compound	space group	system	functional	remark	surface energy [J/m²]
CuMo17N36	R3m	(0001) surface	r2SCAN meta-GGA	-	1.78
Cd3 Ga2 Te6(001) slab	#5	-	r2SCAN+rVV10	-	0.43
As1 Li1 Ni1 O4(001) slab	#74	-	r2SCAN meta-GGA	-	1.04
tetragonal Fe2B	I4/mcm	(312) surface	RPBE	-	2.45
In2SbTe3	Immm	(103) surface	RPBE	-	0.07
N1 O32 Sn3 Ti12(110) slab	#5	-	r2SCAN meta-GGA	may be polar	1.09
Cd1 Cu2 Ge1 Se2 Te2(113) slab	#42	-	r2SCAN+rVV10	-	0.52
Ce5 O16 Zr3(100) slab	#21	-	r2SCAN meta-GGA	-	1.61
Hf2 N1 Tl1(10-12) slab	#194	-	r2SCAN meta-GGA	-	1.49
ZrGeTe4	Cmc21	(010) surface	r2SCAN+D4	-	0.15
Bi2 Sr1 Zn1(105) slab	#139	-	GGA-PBEsol	-	0.51
Al7 In8 O32 Sc1 Zn8(131) slab	#42	-	r2SCAN meta-GGA	-	1.44
Cd1 Sb4 Te7(10-13) slab	#164	-	r2SCAN+rVV10	-	0.41
La12Ga20O47Te	P1	(1-10) surface	r2SCAN meta-GGA	-	1.08
Mg1 Zr8(111) slab	#63	-	GGA-PBEsol	perhaps lowered by a distortion	1.67
SnGeS3	P21/c	(100) surface	r2SCAN+rVV10	-	0.17
Bi4 Cu3 Li1 O32 W8(013) slab	#2	-	r2SCAN meta-GGA	-	0.48
Chevrel-phase YMo6Se8(11-20) slab	-	-	r2SCAN meta-GGA	-	0.44
Ir1 La1 Si3(112) slab	#107	-	r2SCAN meta-GGA	-	1.38
Sc3Ga5O12	Ia-3d	(110) surface	r2SCAN meta-GGA	-	1.85
B2 La1 Ni8 Sr1(11-23) slab	#191	no spin	r2SCAN meta-GGA	-	1.73
ordered Ba0.875Sr0.125Zn2O3(011) slab	#69	-	r2SCAN meta-GGA	-	1.00
defect chalcopyrite ZnIn2Se4(101) slab	-	-	r2SCAN+rVV10	-	0.68
Mn3 Ta1(100) slab	#225	-	r2SCAN meta-GGA	-	2.03
Ga1 O5 Sr1 Ta1(100) slab	#15	-	r2SCAN meta-GGA	-	1.08
Sc2ZrN	Immm	(010) surface	r2SCAN meta-GGA	-	1.40
Ru16AlSi15	Fm-3m	(331) surface	r2SCAN meta-GGA	-	2.09
Ag1 Cu1 In2 Se4(100) slab	#82	-	r2SCAN+rVV10	perhaps lowered by a distortion	0.86
Ni1 Te2 V1(010) slab	#53	-	r2SCAN meta-GGA	-	0.05
Ga1 O3 Si1(100) slab	#88	-	r2SCAN meta-GGA	-	0.92
Pt3 V2(001) slab	#139	-	r2SCAN meta-GGA	-	1.45
Ga1 Nb48 Si15(1-10) slab	#1	-	r2SCAN meta-GGA	-	2.18